DFT results

* CaPdAgZn [R3m]: r2SCAN free-carrier plasma frequency 6.29 eV, RMS Fermi velocity 9.31 ×10⁵ m/s, figure of merit ρ0λ 12.0 ×10⁻¹⁶ Ω m², minimum plasma energy ħω_p 4.89 eV, largest principal plasma frequency 6.89 eV, ρ × λ (best axis) 10.2 ×10⁻¹⁶ Ω m²
* Hf4Ru3Rh [Pmmm]: r2SCAN free-carrier plasma frequency 4.39 eV, RMS Fermi velocity 5.31 ×10⁵ m/s, figure of merit ρ0λ 14.8 ×10⁻¹⁶ Ω m², minimum plasma energy ħω_p 4.16 eV, largest principal plasma frequency 4.55 eV, ρ × λ (best axis) 13.8 ×10⁻¹⁶ Ω m²
* Sr5Ga2 [Ibam]: r2SCAN free-carrier plasma frequency 0.54 eV, RMS Fermi velocity 1.98 ×10⁵ m/s, figure of merit ρ0λ 382 ×10⁻¹⁶ Ω m², minimum plasma energy ħω_p 0.38 eV, largest principal plasma frequency 0.67 eV, ρ × λ (best axis) 265 ×10⁻¹⁶ Ω m²
* Ni7Sb3 [C2/m]: r2SCAN free-carrier plasma frequency 3.21 eV, RMS Fermi velocity 2.92 ×10⁵ m/s, figure of merit ρ0λ 15.1 ×10⁻¹⁶ Ω m², minimum plasma energy ħω_p 2.64 eV, largest principal plasma frequency 3.49 eV, ρ × λ (best axis) 12.5 ×10⁻¹⁶ Ω m²
* TiPdZn2 [F-43m]: r2SCAN free-carrier plasma frequency 3.18 eV, RMS Fermi velocity 3.40 ×10⁵ m/s, figure of merit ρ0λ 18.6 ×10⁻¹⁶ Ω m²
* Zr2Ni6Ga [P-3m1]: r2SCAN free-carrier plasma frequency 3.54 eV, RMS Fermi velocity 3.43 ×10⁵ m/s, figure of merit ρ0λ 14.4 ×10⁻¹⁶ Ω m², minimum plasma energy ħω_p 3.15 eV, largest principal plasma frequency 4.22 eV, ρ × λ (best axis) 11.3 ×10⁻¹⁶ Ω m²
* ScZn2Al [P4/mmm]: r2SCAN free-carrier plasma frequency 6.22 eV, RMS Fermi velocity 6.44 ×10⁵ m/s, figure of merit ρ0λ 8.94 ×10⁻¹⁶ Ω m², minimum plasma energy ħω_p 5.98 eV, largest principal plasma frequency 6.69 eV, ρ × λ (best axis) 7.58 ×10⁻¹⁶ Ω m²
* MgRhGe2 [Cmcm]: r2SCAN free-carrier plasma frequency 4.29 eV, RMS Fermi velocity 5.87 ×10⁵ m/s, figure of merit ρ0λ 17.3 ×10⁻¹⁶ Ω m², minimum plasma energy ħω_p 3.73 eV, largest principal plasma frequency 4.69 eV, ρ × λ (best axis) 14.3 ×10⁻¹⁶ Ω m²
* Ni5Pt [Cm]: r2SCAN free-carrier plasma frequency 5.56 eV, RMS Fermi velocity 3.49 ×10⁵ m/s, figure of merit ρ0λ 7.68 ×10⁻¹⁶ Ω m², minimum plasma energy ħω_p 4.77 eV, largest principal plasma frequency 6.22 eV, ρ × λ (best axis) 5.71 ×10⁻¹⁶ Ω m²
* Ba3Au2Si4 [C2/m]: r2SCAN free-carrier plasma frequency 2.97 eV, RMS Fermi velocity 3.66 ×10⁵ m/s, figure of merit ρ0λ 24.2 ×10⁻¹⁶ Ω m², minimum plasma energy ħω_p 1.48 eV, largest principal plasma frequency 3.78 eV, ρ × λ (best axis) 17.1 ×10⁻¹⁶ Ω m²
* Sc3Co7Ni2 [R-3m]: r2SCAN free-carrier plasma frequency 3.45 eV, RMS Fermi velocity 2.59 ×10⁵ m/s, figure of merit ρ0λ 13.2 ×10⁻¹⁶ Ω m², minimum plasma energy ħω_p 3.43 eV, largest principal plasma frequency 3.49 eV, ρ × λ (best axis) 13.1 ×10⁻¹⁶ Ω m²
* Mg8IrPd2 [Immm]: r2SCAN free-carrier plasma frequency 5.15 eV, RMS Fermi velocity 7.07 ×10⁵ m/s, figure of merit ρ0λ 13.7 ×10⁻¹⁶ Ω m², minimum plasma energy ħω_p 4.08 eV, largest principal plasma frequency 5.66 eV, ρ × λ (best axis) 11.4 ×10⁻¹⁶ Ω m²